DFT results

| formula | symmetry | system | functional | D(E) averaged from about 0.4 eV below to about 0.4 eV above EF [states/eV per atom] |
|---|---|---|---|---|
| HfTiCSi | Pmc21 | S substituting for C, 1 in 8 | optB88-vdW | 0.399 |